| formula | symmetry | theory | conduction-band Fröhlich electron–phonon coupling constant | effective longitudinal optical phonon frequency [meV] |
|---|---|---|---|---|
| C10H16CdN2O4S4 | P-1 | r²SCAN+rVV10 and r²SCAN | 8.67 | 24 |